the aqueous conversion of [Mn(C2H7NO)(OH)(H2O)3]⁺ (octahedral, sextet, ligand bound by 1 alcohol OH and 1 amine N, protonated at coordinated alcohol O) to [Mn(C2H7NO)(OH)(H2O)4]⁺ (octahedral, sextet, ligand bound by 1 amine N, protonated at alcohol O), balanced by liquid water; ligand, in any protonation state: ethanolamine
functional: r²SCAN-D4/SMD//B3LYP-D4 with no outer waters
remark: not checked against measurements
standard Gibbs free energy change at 25 °C: -4.1 kJ/mol

aqueous conversion of [Zn(C6H18N4)(H2O)2]²⁺ (distorted octahedral, singlet, ligand bound by 4 amine N) to [Zn(C6H18N4)]²⁺ (tetrahedral, singlet, ligand bound by 4 amine N), balanced by liquid water; ligand, in any protonation state: triethylenetetramine
functional: LC-ωPBE-D3(BJ)/SMD//B3LYP-D4 with no outer waters
remark: not checked against measurements
standard Gibbs free energy change at 25 °C: -10.0 kJ/mol

the aqueous conversion of [Hf(C5H7O2)2(H2O)4]²⁺ (square antiprismatic, singlet, ligand bound by 4 carbonyl O) to [Hf(C5H7O2)2(H2O)3]²⁺ (capped trigonal prismatic, singlet, ligand bound by 4 carbonyl O), balanced by liquid water; ligand, in any protonation state: acetylacetonate
functional: ωB97M-V/SMD//B3LYP-D4 with no outer waters
remark: not checked against measurements
standard Gibbs free energy change at 25 °C: 5.7 kJ/mol

aqueous conversion of [ScCl(H2O)5]²⁺ (octahedral, singlet) to [ScCl(H2O)7]²⁺ (square antiprismatic, singlet), any H2O consumed or released counted as liquid water
functional: ωB97M-V/SMD//B3LYP-D4 with 12 explicit outer waters and a learned potential's vibrations
remark: not checked against measurements; unsure by about 10 kJ/mol
standard Gibbs free energy change at 25 °C: 8.0 kJ/mol

aqueous conversion of [Ca(C6H6O7)(H2O)5] (dodecahedral, singlet, ligand bound by 1 alcohol OH and 2 carboxyl O, protonated at carboxyl O and coordinated alcohol O) to [Ca(C6H6O7)(H2O)6] (capped octahedral, singlet, ligand bound by 1 carboxyl O, protonated at alcohol O and carboxyl O), balanced by liquid water; ligand, in any protonation state: citrate
functional: r²SCAN-D4/SMD//B3LYP-D4 with no outer waters
remark: not checked against measurements
standard Gibbs free energy change at 25 °C: 12.2 kJ/mol

the aqueous conversion of [Pt(C3H2O4)(OH)(H2O)]⁻ (square planar, singlet, ligand bound by 2 carboxyl O) to [Pt(C3H3O4)(OH)2(H2O)]⁻ (square planar, singlet, ligand bound by 1 carboxyl O, protonated at carboxyl O), balanced by liquid water; ligand, in any protonation state: malonate
functional: ωB97M-V/SMD//B3LYP-D4 with no outer waters
remark: not checked against measurements
standard Gibbs free energy change at 25 °C: 36.4 kJ/mol

the aqueous conversion of [WF2(OH)2(H2O)2] (distorted octahedral, triplet) to [WOF2(H2O)3] (octahedral, singlet), balanced by liquid water
functional: LC-ωPBE-D3(BJ)/SMD//B3LYP-D4 with no outer waters
remark: not checked against measurements
standard Gibbs free energy change at 25 °C: 72.9 kJ/mol

aqueous conversion of [VF2(OH)2(H2O)2]⁻ (distorted octahedral, triplet) to [VF2(OH)2]⁻ (tetrahedral, triplet), any H2O consumed or released counted as liquid water
functional: PBE0-D3(BJ)/SMD//B3LYP-D4 with no outer waters
remark: not checked against measurements
standard Gibbs free energy change at 25 °C: -5.1 kJ/mol